DFT results

Compound, Case, Method, Remark, Smallest bond length d(W–Cl) [Å], Longest W-Cl bond distance [Å], W(adsorbate)-Co(surface) bond distance [Å], W(adsorbate)-Si(surface) bond distance [Å], Δz above the uppermost heavy atom of the adsorbate-free surface [Å]
adsorbate-free (111) surface of CoSi2 with Si/Co/Si as its top three atomic layers, "W atom (bonded to 5 Cl, and to Co and 2 Si of the surface) of intact adsorbed WCl5, adsorbate coverage of 0.91 per nm²", r²SCAN+rVV10, "may be in another magnetic state; at best metastable, as a reacted form is lower", 2.30, 2.58, 2.44, 2.87, 2.0